Crystal	Space group	Case	Method	Remark	Result
Ta3B2	P4/mbm, No. 127	r2SCAN structure	PBEsol + Boltzmann transport with a constant mean free path	not checked against measurements	transverse orbital magnetoresistance Δρ/ρ (averaged over three axes, with field times mean free path at 100 T nm) 1.7 %; transverse orbital magnetoresistance Δρ/ρ (averaged over three axes, with field times mean free path at 1000 T nm) 36 %; longitudinal orbital magnetoresistance Δρ/ρ (averaged over three axes, with field times mean free path at 100 T nm) 0.57 %; longitudinal orbital magnetoresistance Δρ/ρ (averaged over three axes, with field times mean free path at 1000 T nm) 7.6 %
clean Mo(110) single-crystal surface	-	ordered monolayer of the carboxylic acid C13H10O2 (R-COOH → RCOO* + ½ H2, R = biphenyl-4-yl), 3.58 molecules per nm², 1 per cell	rev-vdW-DF2	not checked against measurements	work function of the uncoated surface 4.86 eV
bare Cu(111)	-	dicarbonyl(methylcyclopentadienyl)(nitrosyl)molybdenum adsorbed, 0.88 nm² cell	RPBE//r²SCAN+rVV10	not checked against measurements	molecular adsorption energy (negative if bound) 1.19 eV
β-Si3N4(0001) termination carrying 6.0 NH2 + 6.0 NH per nm²	-	O atom (in C8H10O2Ru; bonded to C; one of 2 alike) of the adsorbed product of the step Ru(dmbd)(CO)3 → Ru(dmbd)(CO)2* + CO (dmbd = 2,3-dimethylbutadiene), coverage 0.67 per nm²	r²SCAN ΔSCF on r²SCAN+rVV10 geometries	its lab check passed, but had no case like this; the product may have lower forms	core-level O 1s binding energy (from the vacuum level of the adsorbate-free surface, calibrated to one measured line) 536.57 eV